Simulation summary

- supported Sb_2 cluster on θ-TaN(0001) terminated by a complete NH layer at the next N positions, most favorable adsorption geometry found, cluster unreacted with the surface: RPBE (remark: the same calculation in r2SCAN+rVV10 missed its lab check; an idealized termination) cluster binding energy per atom vs. separated adatoms on the surface (positive = bound) 1.28 eV, energy cost of splitting off one atom as an isolated adatom 2.57 eV, binding energy per atom relative to free atoms (positive = bound) 1.46 eV
- the gas-phase reaction HfCp2Cl2 + cyclo[NHSiH2NHSiH2] → Hf(NHSiH2NHSiH2(cyclo[CHCHCHCHCH]))CpCl2, second reactant: a molecular model of a silazane ring of two Si; surface modeled: silicon nitride: ωB97M-V//ωB97X-D3(BJ) (remark: not checked against measurements; the new group bends back onto the metal, which a surface may not allow; a structure keeps a stray imaginary mode) enthalpy of reaction at 298 K -21.9 kJ mol⁻¹, reaction free energy ΔG at 100 °C and 1 bar 42.3 kJ mol⁻¹, reaction free energy ΔG at 200 °C and 1 bar 60.9 kJ mol⁻¹, reaction free energy ΔG at 300 °C and 1 bar 79.5 kJ mol⁻¹, reaction free energy ΔG at 400 °C and 1 bar 98.1 kJ mol⁻¹
- La2Hf2O7 glass, reaction La-O + HCl → La-Cl + H-O of one molecule with one La-O bond, at one 2.41 Å bond picked for a low transition state and for a low product, with the attacked La bonded to 6 O, and the leaving O to 1 Hf and 2 La at angles of 86° and 117° to the bond, in the product: r2SCAN+rVV10 (remark: a learned potential made the glass; other bonds change too; the molecule falls apart with no barrier; the attacked bond doesn't fully break) q_Bader(attacked La) 2.13 e, q_Bader(leaving O) -1.38 e, Bader charge q of the Cl from the incoming molecule -0.76 e, atoms-in-molecules (AIM) net charge of the transferred hydrogen 0.63 e
- Si2N2O, struck Si lattice atom, sinoite, axes c < b < a, struck atom with 3 N and 1 O bonds, 200-atom supercell at 0 K, kick tilted about 3° from [010], 31° from aiming at a bonded neighbour, straight-line impact parameter 0.9 Å relative to the N atom 1.5 Å ahead, single MD run after a 51.4 eV kick: r2SCAN molecular dynamics distance between the recoiling atom and its original site 415.72 fs into the recoil 5.51 Å, distance between the recoiling atom and its original site 622.09 fs into the recoil 5.38 Å